Calculated properties

rhombohedral ScAlCl6 (R-3) by PW91 -> hole mass (harmonic mean over directions) 0.865 m_e
MgCu3S2Se2 (P3m1), Bi substituting for Mg, 1 in 4 by PET-OMat-S (machine-learned potential) -> substitution energy 2.25 eV